Calculated properties

Q: What does harmonic transition-state theory on optB88-vdW//rev-vdW-DF2 give for the transfer of one hydrogen atom from N2H4* to the surface, leaving NH2NH*, on Ru(0001) initially covered with 1.3 EtCp groups/nm² (in-plane cell area 1.59 nm²) (remark: the same calculation in rev-vdW-DF2 missed its lab check on clean surfaces' barriers)?
A: The log10 of the forward rate coefficient in s⁻¹ at 200 °C is 6.0, the log10 of the forward rate coefficient in s⁻¹ at 300 °C is 7.3, the log10 of the forward rate coefficient in s⁻¹ at 400 °C is 8.2 and the log10 of the site-normalized backward rate constant in s⁻¹ at unit coverages, 300 °C is 0.8.

Q: What does harmonic transition-state theory on optB88-vdW//rev-vdW-DF2 give for the reaction Al(Me-amd)(CH3)2* → Al(CH3)2* + Me-amd* on Rh(111) (Me-amd: N,N'-dimethylacetamidinate) (remark: the same calculation in rev-vdW-DF2 missed its lab check on barriers)?
A: The log10 of the forward rate coefficient in s⁻¹ at 200 °C is 10.1, the log10 of the forward rate coefficient in s⁻¹ at 300 °C is 10.7, the log10 of the forward rate coefficient in s⁻¹ at 400 °C is 11.2, the log10 of the site-normalized backward rate constant in s⁻¹ at unit coverages, 300 °C is 9.6 and the log10 of the probability of reaction per surface impingement from the gas at 300 °C is 0.0.